| Compound | Symmetry | System | Method | Remark | Result |
|---|---|---|---|---|---|
| Co$_{3}$Cu$_{3}$S$_{8}$ | R$\bar{3}$m | - | DFT-LDA | - | density of states N(E) averaged over approximately E$_{F}$ ± 0.4 eV 0.640 states/eV per atom |
| Mo2WPt6Ni3 | Cmmm | - | OFR2 | - | density of states N(E) averaged over approximately E$_{F}$ ± 0.4 eV 1.132 states/eV per atom |
| La2Ni3AgSi4 | P-4m2 | neutral Si vacancy (site 2 of 3), 30-atom cell | DFT (PBEsol) | - | density of states N(E) averaged over approximately E$_{F}$ ± 0.4 eV 0.595 states/eV per atom |
| Nb$_{8}$N | P4$_{2}$/mnm | - | LDA (VWN) | - | density of states N(E) averaged over approximately E$_{F}$ ± 0.4 eV 0.909 states/eV per atom |
| HfPd$_{2}$Cu | Pmmn | - | HSEsol | - | density of states N(E) averaged over approximately E$_{F}$ ± 0.4 eV 0.316 states/eV per atom |
| Sc$_{3}$Si$_{5}$ | P31m | neutral interstitial silicon ($\mathrm{Si_{i}}$), supercell of 24 atoms | AM05 | doubtful: the average over energy may be far from the value at the Fermi level itself, and can even change the other way | density of states N(E) averaged over approximately E$_{F}$ ± 0.4 eV 0.407 states/eV per atom |
| Ti$_{5}$Sn$_{2}$ | C2/m | neutral tin vacancy (VSn), supercell of 28 atoms | HSE06 hybrid DFT | - | density of states N(E) averaged over approximately E$_{F}$ ± 0.4 eV 0.693 states/eV per atom |
| FeNi$_{2}$GeO$_{6}$ | R3 | - | DFT (PBEsol) | - | density of states N(E) averaged over approximately E$_{F}$ ± 0.4 eV 0.403 states/eV per atom; spin polarization around the Fermi energy -35.38 %; maximum local spin moment 3.686 Bohr magnetons |